Computed values

gaseous In(NMe2)3, name: tris(dimethylamido)indium; ωB97M-V//ωB97X-D3(BJ) (remark: not checked against measurements); VIE 7.54 eV; adiabatic ionisation potential (AIP) 7.05 eV; adiabatic electron affinity (EA_a) 0.86 eV; anion vertical detachment energy 1.64 eV
an interstitial O2 molecule in amorphous In-Zn oxide (In:Zn = 1:5), at a site beside a void where it rests at charge 0 as a triplet O2 molecule, with O bonded to Zn at 2.27 Å, and O bonded to Zn at 2.34 Å, Zn at 2.50 Å; DD-PBE0 (remark: a learned potential made the glass; not checked against measurements, and a related check on crystals missed; one site in one model); effective correlation energy U_eff 1.03 eV
solute H atom at the [001] symmetric tilt CSL boundary Σ17(410) in fcc Cu, one segregated atom for every 0.79 nm² of boundary; RPBE (remark: only its sign in r2SCAN was checked against measurements); free-surface minus interface segregation energy per solute atom (Rice-Wang, negative = embrittling), with the most stable site on either fracture surface -0.37 eV
uncovered (111) face of iridium, C atom (bonded to 2 H and C, and to Ir of the surface) of intact adsorbed AlEt3, surface coverage 0.98 nm⁻²; r2SCAN on r2SCAN+rVV10 geometries (remark: partly dissociated, with a bond stretched by over 18%); ground-state Bader charge of C -0.27 e; Bader charge on C in the core-hole state, including the charge of the hole -1.12 e; change in adsorbate Bader electron population from the ground state to the core-hole state (overestimates electron transfer) 0.72
F_O in amorphous In-Ga-Zn-O (In:Ga:Zn = 2:3:1), at an O site originally bonded to Ga at 1.86 Å, In at 2.05 Å, Ga at 2.23 Å; DD-PBE0 (remark: a learned potential made the glass; not checked against measurements; one site in one model; may include the glass's own relaxation); E_CBM - E(1+/1-) 0.32 eV
gas-phase reaction Rh(acac)(C4H6) → Rh(C4H6) + acac, C4H6: butadiene, acac: acetylacetonato; PBE0-D3(BJ) (remark: not checked against measurements); ΔH_diss(298 K) of the bond 418.9 kJ/mol; molar reaction entropy Δ_rS_m at 298 K and 1 bar 223 J/(mol K)
zincblende Ge0.5Si0.5 in F-43m, cubic, H interstitial (H_i), ordered model, q = +1; DFT (PBEsol); minimum hydrogen–silicon separation r_min 1.58 Å; minimum hydrogen–germanium separation r_min 1.70 Å; H–Ge distance (2nd to 4th nearest Ge atoms) 3.10 Å; H–Si distance (2nd to 4th nearest Si atoms) 3.14 Å
isolated slab with 8 metal-atom layers built from bulk ferroelectric Pca21 HfO2 in the (011) orientation, polar axis along c, 1 NH3 adsorbed on each surface per 37 Å² cell; one-shot HSE06 on r2SCAN+rVV10 orbitals and geometries (remark: not checked against measurements; includes the effect of the field from its faces' net charge; it may have no barrier to the lower form; only metastable); surface excess energy per unit area relative to the parent crystal and gaseous NH3 at 0 K, averaged over both sides 1.193 J m-2; excess energy over the bulk monoclinic (P21/c) polymorph and free NH3 molecules at 0 K 417.6 meV per cation
amorphous Al2O3 film surface with an areal OH density of 7.2/nm², TiCl4 adsorbed, surface cell area 1.11 nm², p = 10 Pa; transition-state theory on HSE06-D3(BJ)//r2SCAN+rVV10 (remark: not checked against measurements; one patch of a glass that a learned potential made; the slab has a lower form); log10 of the equilibrium fractional coverage by the intact molecule at 250 °C, ignoring reactions 0.0
Si–N bond cleavage by aqueous OH⁻ in the silicon nitride cluster model Si(NHSiH3)3-NH2, 3 additional explicit H₂O, etchant at 1 mol L⁻¹, associative reaction path; ωB97M-V/C-PCM//B3LYP-D4 (remark: this method missed its lab check); Gibbs free energy of the reactant complex relative to the separated reactants at 25 °C 29.5 kJ/mol; first transition-state free energy referenced to the reactants at infinite separation (silicon–oxygen bond formation, 25 °C) 57.9 kJ/mol; Gibbs free energy at 25 °C of adduct intermediate Int1 referenced to the infinitely separated reactants 30.7 kJ/mol; free energy of the hydrogen-transfer transition state TS2 with respect to the isolated reactants at 25 °C 33.7 kJ/mol; G_rel of intermediate 2 (adduct, 25 °C, reference: reactants at infinite separation) 17.6 kJ/mol; G_rel of the product complex (25 °C, reference: infinitely separated reactants) -47.1 kJ/mol
low-density a-InGaZnO4 (ρ = 5.53 g/cm³), O atom (bonded to 2 In and 2 Zn; 3.40 Å from the defect) at interstitial H (charge +1; as a hydroxyl; nearest metals Zn at 2.4 Å, Ga at 2.5 Å, Ga at 2.5 Å, In at 2.6 Å and In at 3.0 Å); HSE06 on r2SCAN geometries (remark: such values missed their lab check; a learned potential made the glass); oxygen-17 quadrupolar coupling C_Q -1.64 MHz
the gas-phase reaction Y(tBu)3 → Y(tBu)2 + tBu; r2SCAN-D4//PBE0-D3(BJ) (remark: not checked against measurements); ΔH_diss(298 K) of the bond 211.5 kJ/mol